Simulation summary

rhombohedral BaFeSb2O6 (space group R3) was studied in r²SCAN, where its lowest zone-center optical phonon frequency (negative if imaginary) equals -70.90 cm⁻¹. Within r²SCAN+D3(BJ), C10H10Br2N2 (space group P-1) (at 4 GPa) (remark: doubtful: the cell isn't fully relaxed) is found to have an effective mass of electrons of 1.75 mₑ. Within r²SCAN, rhombohedral Mn7S2Te5 (space group R3m) (lattice fixed to that of Zn7S2Te5) is found to have a net spin moment of 2.48 μB per atom. Within MVS, bromoform (CHBr3) (space group P63) (remark: doubtful) is found to have a hole effective mass (harmonic mean over directions) of 4.361 mₑ. hexagonal RbCdCO3H (space group P-6m2) was studied in SevenNet-0+D3(BJ) (machine-learned potential) (remark: without LO-TO splitting), where its highest-frequency Γ mode without LO–TO splitting equals 1548 cm⁻¹. trigonal MgGeZnSe3 (space group P3m1) (at a pressure of 1.5 GPa) was studied in HSE06, where its unit cell dimension a equals 3.857 Å, its c-axis lattice parameter equals 9.399 Å, its crystallographic density D_x equals 5.476 g/cm^3, its mean nearest-neighbour (NN) spacing equals 2.703 Å, its shortest Mg–X distance (X in the first shell) equals 2.718 Å and its maximum first-shell Mg–neighbour separation r_max equals 2.722 Å. anti-K2NiF4-type Ca4As2O ((100) plane strained biaxially by -0.75%) was studied in GGA-PBEsol, where its effective mass of electrons equals 0.25 mₑ. Within HSE06, MnNi5 (space group P-62m) (remark: doubtful; without LO-TO splitting) is found to have a highest-frequency Γ mode without LO–TO splitting of 277 cm⁻¹. Within r²SCAN, rhombohedral BaTl2Se2O8 (space group R-3m) is found to have an elastic tensor component C33 of 56.54 GPa, an elastic tensor component C44 of 14.32 GPa and a Poisson's ratio (Voigt–Reuss–Hill average) of 0.383. Mo6Al2C (space group I4/mmm) was studied in GGA-PBEsol, where its electronic DOS in a window of about ±0.2 eV centered on the Fermi energy equals 0.819 states/eV per atom. Mn5MoSi2 (space group P-4m2) was studied in GGA-PBEsol, where its formation energy equals -0.29 eV atom⁻¹. rhombohedral potassium niobate (space group R3m) ([11-20], [1-100] shear strain component = +2.25%) was studied in optPBE-vdW, where its effective mass of electrons equals 0.72 mₑ. Within r²SCAN, cubic YRhZn4 (space group F-43m) is found to have an onset of the high-absorption region (α ≥ 10/μm) of 1.164 eV, an optical reflectivity at a wavelength of 589 nm of 62.23 %, a RI at 589 nm of 5.155, a k at 589 nm of 4.088, a RI at 193 nm of 1.063 and a k at 193 nm of 1.804. Within GGA-PBEsol, tetragonal LiAgAlInS4 (space group I-4) is found to have a formation energy of -0.87 eV atom⁻¹. orthorhombic LaHfNO2 (space group Pmma) was studied in GGA-PBEsol, where its formation energy equals -2.86 eV atom⁻¹. Within BEEF-vdW, rhombohedral GaAl4N2P3 (space group R3m) ((10-10) biaxial strain, ε_∥ = +1.6%, ε_⊥ = 0) is found to have a strain energy of 6.192 meV atom⁻¹ and an average in-plane stress (tensile positive) of 3.621 GPa.